DFT (PBEsol) predicts that tetragonal FeIr3 (P4/mmm) has an a of 3.769 angstrom, a lattice parameter c of 3.763 angstrom, a density of 19.65 g cm⁻³, a ⟨dNN⟩ of 2.663 angstrom, a minimum first-shell coordination distance d_min of Ir of 2.663 angstrom and a largest Ir–ligand distance in the first coordination shell of 2.665 angstrom. In experiments on FeIr3 (chengdeite, Pm-3m), the density is 19.3 g/cm³ (X-ray density).

DFT (r2SCAN) predicts that orthorhombic ordered Mg0.4Cd0.6S0.8Se0.2 (Imm2) (-0.75% (001) biaxial strain) has an a of 4.107 angstrom, a unit-cell parameter b of 4.114 angstrom, a lattice parameter c of 29.39 angstrom, a density of 3.966 g cm⁻³, a ⟨dNN⟩ of 2.501 angstrom and a minimum first-shell coordination distance d_min of Se of 2.552 angstrom.

r²SCAN+D3(BJ) predicts that CdI2-type HfSe2 (-1.2% (0001) biaxial strain) has an a of 3.706 angstrom, a lattice parameter c of 6.240 angstrom, a density of 7.526 g cm⁻³, a ⟨dNN⟩ of 2.658 angstrom, a minimum first-shell coordination distance d_min of Se of 2.658 angstrom and a largest Se–ligand distance in the first coordination shell of 2.658 angstrom. Measurements on unstrained HfSe2 (P-3m1) find a density of 7.46 g/cm³. Measurements on unstrained HfSe2 (octahedral coordination, P-3m1) find a = 3.748, c = 6.159 Å.

DFT (r2SCAN) predicts that monoclinic Ca3CoC4 (C2/m) has an a of 15.19 angstrom, a unit-cell parameter b of 3.588 angstrom, a lattice parameter c of 4.614 angstrom, a density of 3.087 g cm⁻³, a ⟨dNN⟩ of 1.835 angstrom and a conventional unit cell angle β of 103.6 degrees.